Simulation summary

With ωB97M-V/C-PCM//B3LYP-D4, we obtain for breaking of the Si–O bond in the SiO2 model compound Si(OSiH3)2(OH)-OH by HF combined with H3PO4 under aqueous conditions (3 further explicit waters, etchant at 1 mol/L, its parts already together, associative path) (remark: this method missed its lab check) a reactant-complex free energy at 25 °C, referenced to the free reactants of 42.7 kJ mol⁻¹, an activation free energy ΔG‡ from the isolated reactants to TS1 at 25 °C (H transfer with formation of the Si-F bond) of 66.9 kJ mol⁻¹, a ΔG for forming the first intermediate, an adduct, from the separate reactants at 25 °C of 44.5 kJ mol⁻¹, a Gibbs free energy change from the separated reactants to the second intermediate, an adduct, at 25 °C of 38.2 kJ mol⁻¹, a G_rel of the 3rd TS (Si-O bond-breaking step, T = 25 °C, zero at isolated reactants) of 60.0 kJ mol⁻¹ and a G(product complex) − G(separated reactants) at 25 °C of 5.8 kJ mol⁻¹.
With DFT-PBEsol, we obtain for interfacial diffusion of C at the Cu(111)/α-Al2O3(0001) coincidence interface with Al termination (matched at 13:4 surface cells, rotated by 13.9°, Al2O3 strained by -4.2% and -4.2%) (remark: the same calculation in r2SCAN missed its lab check; an idealized interface; the cell's two interfaces act on each other across the thin layer) a Q = E_f + Em along [-101] (E_f = 0 if no defect must form) of 0.64 eV and a Q = E_f + Em along [1-21] (E_f = 0 if no defect must form) of 0.64 eV.
With HSE06-D3(BJ)//r2SCAN+rVV10, we obtain for the reaction Al* + CH3OH(g) → Al(OCH3)* + H* (on O) at a top Al atom (originally bonded to 3 O) on bare amorphous Al2O3 (1.11 nm² cell) (remark: not checked against measurements; one patch of a glass that a learned potential made) a reaction energy of ligand uptake of -2.49 eV.
With HSE06 on r2SCAN geometries, we obtain for a Ga atom (bonded to 4 O; 3.27 Å from the defect) at interstitial H (charge -1; as a hydroxyl; nearest metals Ga at 2.4 Å, Ga at 2.5 Å, In at 3.1 Å, Ga at 3.3 Å and Ga at 3.3 Å) in amorphous InGaZnO_x (In/Ga/Zn molar ratio 1/2/1) (remark: such values missed their lab check; a learned potential made the glass; metals trap two of the electrons, and in HSE06 such forms are almost never as stable as charge +1; includes a lasting rearrangement of the glass) a ⁷¹Ga quadrupole coupling C_Q (eQV_zz/h) of 20.1 MHz.
Calculations on one NO molecule in glassy As2Se3 (at one cell's bottleneck, centred 2.4 Å from the nearest atom of the undisturbed glass, closest contact N to Se 2.61 Å, at the transition state) with r2SCAN+rVV10 (remark: a learned potential made the glass; the search can miss sites where the gas takes an electron or reacts) yield a net molecular charge (Bader) of -0.19 e, a ratio of the molecule's spin magnetic moment to its gas-phase value of 0.85, a molecular bond length d of 1.178 angstrom, a maximum host-atom displacement of 1.02 angstrom and a strain energy of the glass network of 0.50 eV.
Calculations on O diffusion along the Σ13 (510)[001] symmetric tilt grain boundary in fcc Cu with DFT (r2SCAN) (remark: this method missed its lab check) yield an oxygen interstitial migration energy in the [001] direction of 0.38 eV and an oxygen interstitial migration energy in the [1-50] direction of 1.48 eV.
With r2SCAN+rVV10//rev-vdW-DF2, we obtain for an adlayer of CoCp on Co/Si-terminated CoSi2(110) (1.62 nm² cell) (remark: not checked against measurements; may be too high, as it was run without spin) a mean formation energy per adsorbate at 4.3 per nm², against Co(s), CH4(g) and H2(g) of 5.94 eV.
Calculations on a Hf atom (in C8H23HfN4; bonded to 4 N, and to C of the surface) of reacted Hf(NMe2)4 (split into C8H23HfN4 (on C) and H (on C)) on symmetrically dimerized bare diamond(100)(2×1) surface (coverage 0.99 per nm²) with r2SCAN+rVV10 (remark: other products may be lower) yield a d_min(Hf–N) of 2.03 angstrom, a longest Hf–N bond length of 2.58 angstrom, a distance from adsorbate Hf to the bonded surface C atom of 2.32 angstrom and a Δz above the uppermost heavy atom of the adsorbate-free surface of 2.4 angstrom.
Calculations on a Ga atom (bonded to 4 O at 1.82 to 1.90 Å) (the 3rd highest in coupling of 4 such) in gallium zinc oxide (amorphous, 2 Ga per 1 Zn) (defect-free, quenched sample 7) with LAK on r2SCAN geometries (remark: such values missed their lab check; a learned potential made the glass) yield a ⁷¹Ga quadrupole coupling C_Q (eQV_zz/h) of 13.0 MHz.
Calculations on the etch step *LaF + HF(g) → *LaF-F + H (on 1 O) (HF splitting its H-F bond; once the site has reacted with 1 HF) on bare hexagonal La2O3(0001) (1.20 nm² cell) with r2SCAN+rVV10 yield a product La-F bond length (new bond) of 2.26 angstrom.
Calculations on Bi on Te's site in ZnTe in F-43m with hybrid DFT (HSE06) yield a distance between Bi and its nearest neighbor Zn in the +1 charge state of 2.68 angstrom, a Bi displacement from the ideal lattice site, charge state +1 of 0.08 angstrom, a distance between Bi and its nearest neighbor Zn in the 0 charge state of 2.62 angstrom and a Bi displacement from the ideal lattice site, charge state 0 of 0.07 angstrom.
Calculations on a single H adatom on bare W-terminated WC(0001) with r2SCAN+rVV10 (remark: this method missed its lab check on barriers) yield an adatom migration barrier for hopping in the most favorable direction of 0.375 eV.
Calculations on a lithium substitutional on niobium in NbSi2 in P6_222 with DFT (r2SCAN) yield a Bader charge on Li of 0.85 e, a Li magnetic moment of 0 μ_B, a relaxation volume of -0.9 Å3, a minimum Li-Si distance of 2.57 angstrom and a minimum Li-Nb distance of 3.26 angstrom.
With r2SCAN on HSE06 geometries, we obtain for a sodium substitutional on magnesium in MgO (charge 0, spin 1/2, about Cs symmetry, nucleus: O with 6 Mg at 2.08 to 2.12 Å, 2.92 Å from the atom with the most spin) (remark: HSE06, which gave the structure, may spread the hole too far; its structure isn't quite that of the measured centre; in a test radical the isotropic part was over 25% off the all-electron value) an isotropic part of the ¹⁷O hyperfine tensor of -2.26 MHz and an axial component of the ¹⁷O hyperfine tensor, (A∥ − A_iso)/2 of -4.20 MHz.
With r2SCAN molecular dynamics, we obtain for the recoil ejection of F from the surface of fluorinated monoclinic HfO2(001), with 7.6 bridging F per nm², then modified (added HF: 0.9 per nm²) (kick along the outward normal to the F atom, which has 1 F-Hf bond to the surface and is outermost, 1.06 nm² cell at 0 K, one trajectory after a recoil of 8.155 eV) (remark: the fragment may still share charge with the slab where its flight was stopped) a restoring force on F at 58.06 fs of 0.41 eV/Å.
With PBE0-D3(BJ) on r2SCAN+rVV10 geometries, we obtain for the reaction Nb-O + H2 → Nb-H + H-O of one molecule with one Nb-O bond in glassy Nb2O5 (at one 1.86 Å bond picked as typical, with the attacked Nb bonded to 6 O, and the leaving O to 2 Nb at an angle of 145° to the bond) (remark: barely checked against measurements; a learned potential made the glass; other bonds change too; probably about 0.2 eV too low, to judge by coupled cluster on molecules; the search is unsure in glasses with a metal; reducing the cations instead may be far more favourable; the attacked bond doesn't fully break) an energy of the transition state with respect to the separated reactants (free molecule and glass) of 1.76 eV and a barrier height from the molecule's lowest-energy configuration adjacent to the bond of 1.71 eV.